Simulation summary

Si dangling bond (backed by two Ge and one Si) with B in place of the Si near the interface of HfO2/SiO2 on Si0.75Ge0.25(001) strained to Si, Si0.75Ge0.25 side of interface 4, the lower (001) face of Si0.75Ge0.25 against SiO2, 0.6 Å in by HISS (remark: one site in one model; not checked against measurements) → passivation reaction energy (negative if exothermic) exchanging atoms with α-rhombohedral B and Si (Fermi level at mid-gap of Si0.75Ge0.25) 0.71 eV
Si dangling bond (backed by two N and one O) with B in place of the Si near the interface of SiO2 on Si3N4, a-Si3N4 side of interface 2, d = 0.7 Å by r²SCAN (remark: one site in one model; not checked against measurements) → passivation reaction energy (negative if exothermic) exchanging atoms with α-rhombohedral B and Si (Fermi level at mid-gap of amorphous Si3N4) -1.60 eV
Si4O5N2 layer on Si(001), Si dangling bond (backed by three Si, a model of the Pb1 centre) with B in place of the Si near the interface, at a depth of 1.1 Å in the Si from interface 2 by HISS (remark: one site in one model; not checked against measurements) → passivation reaction energy (negative if exothermic) exchanging atoms with α-rhombohedral B and Si (Fermi level at mid-gap of Si) 0.18 eV
Si dangling bond (backed by two Si and one O) with B in place of the Si near the interface of Al2O3 on Si(001), depth 0.6 Å in the Si, lower (001) face against Al2O3, interface 2 by HISS (remark: one site in one model; not checked against measurements) → passivation reaction energy (negative if exothermic) exchanging atoms with α-rhombohedral B and Si (Fermi level at mid-gap of Si) -0.22 eV